DFT results

## CuAlTeS (I212121), (011) surface, ending in Cu over Te, from the bulk band edges
DFT-r2SCAN results
EA: 3.85 eV

## Sr2CrN3 (P-1), (0 1 0) surface plane, terminated by Sr over N, from the bulk band edges
DFT-HSE06 results
remark: The ionisation energy lies outside the usual range, so it may be wrong
EA: -0.16 eV

## Zn2WO4 (C2/c), (24-1) surface, ending in half a plane of O over Zn, ZnWO2, half a plane of O and 2 O, from the bulk band edges
r2SCAN+U results
EA: 4.26 eV

## GdBi2O4Cl (P4/mmm), (1 0 2) surface plane, terminated by O over O and Bi, from the bulk band edges
DFT-HSE06 results
EA: 4.09 eV

## Li2SeO4·H2O (P2_1), (0 0 1) surface plane, terminated by H over O, from the bulk band edges
DFT-r2SCAN results
EA: 2.74 eV

## Sr2CoNbO6 (Fm-3m), (111) surface, ending in half a plane of Co over SrO3, from the bulk band edges
DFT-HSE06 results
EA: 2.09 eV

## tetragonal thallium monosulfide (I4/mcm), (3 0 1) surface plane, terminated by S over 2 Tl, from the bulk band edges
DFT-HSE06 results
EA: 3.93 eV

## AgAl3As2Se2 (P-4m2), (0 0 1) surface plane, terminated by a half layer of Ag over Se, from the bulk band edges
DFT-HSE06 results
EA: 3.26 eV

## CoSbS (Pbca), (001) surface, ending in Sb over Co, from the bulk band edges
DFT-HSE06 results
EA: 4.22 eV

## Ba3Al10GeO20 (C2/m), (0 1 0) surface plane, terminated by 2 O over 2 Al, from the bulk band edges
DFT-HSE06 results
EA: 1.87 eV

## AgFe(SeO3)2 (Pna2_1), (1 0 0) surface plane, terminated by O over O, Se, O and Ag, from the bulk band edges
DFT-HSE06 results
EA: 6.77 eV

## Cu2GaAlSe4 (I-4), (001) surface, ending in half a plane of CuGa over 2 Se, from the bulk band edges
DFT-HSE06 results
EA: 3.89 eV

## Sr2Sn (Pnma), (0 0 1) surface plane, terminated by Sr over Sn, from the bulk band edges
DFT-r2SCAN results
EA: 2.02 eV

## stannite-type CuZn2GaS4, (1 1 0) surface plane, terminated by CuGaS2 over Zn2S2, from the bulk band edges
DFT-HSE06 results
EA: 3.56 eV

## YIrO4 (P21/c), (001) surface, ending in O over Y, from the bulk band edges
DFT-r2SCAN results
EA: 4.63 eV

## AgCoF6 (P-1), (0 1 0) surface plane, terminated by F over F and F, from the bulk band edges
r2SCAN+U+rVV10 results
EA: 8.32 eV

## CFTS (I-42m), (1 0 1) surface plane, terminated by a half layer of Sn over S, from the bulk band edges
DFT-r2SCAN results
EA: 4.84 eV

## Sr6Si2O (P2_1/c), (0 0 1) surface plane, terminated by a half layer of O over 2 Sr, from the bulk band edges
DFT-HSE06 results
EA: 2.07 eV

## bismuth thiophosphate (Ibca), (0 1 1) surface plane, terminated by 2 S over BiS3, from the bulk band edges
r2SCAN+rVV10 results
EA: 4.46 eV

## CuScOSe (P4/nmm), (001) surface, ending in half a plane of Cu over Se, from the bulk band edges
DFT-HSE06 results
EA: 3.27 eV

## Ba2MgMoO6 (Fm-3m), (1 0 0) surface plane, terminated by MgMoO4 over O, from the bulk band edges
DFT-r2SCAN results
EA: 4.10 eV

## Mg4TeSe2S (P-4m2), (1 1 4) surface plane, terminated by Mg2Se over TeS, from the bulk band edges
r2SCAN+rVV10 results
EA: 3.27 eV

## B-type Sc2O3 (C2/m), (20-1) surface, ending in O over O and 2 Sc, from the bulk band edges
DFT-HSE06 results
EA: 2.74 eV

## Na3AlH6 (P21/c), (001) surface, ending in H over 2 Na, from the bulk band edges
DFT-r2SCAN results
EA: 1.13 eV